First-principles data

delta-cesium lead iodide(010) (Pnma), 9.5 Å thick | GLLB-SC | computed direct band gap 4.596 eV
Cd$_{2}$HgCl$_{6}$ (C2/m), two-dimensional structure, layer count 2 | LDA | computed bandgap 2.7 eV
Co2Pd (P-3m1) | GGA-PBE | electronic density of states near the Fermi level (within about 0.2 eV) 0.898 states/eV per atom | mean Fermi speed 3.631 10⁵ m/s | spin polarization around the Fermi energy -62.64 % | maximum atom-resolved spin moment 1.803 Bohr magnetons
Ti$_{2}$AgCu (P4mm) | PET-OMAD-S (machine-learned potential) | single-crystal elastic constant C44 90.95 GPa